Calculated properties

NaCl-type TlBr, (110) surface plane, slab thickness = 9.3 Å by HSE06@PBE -> conduction band minimum below the vacuum level 2.51 eV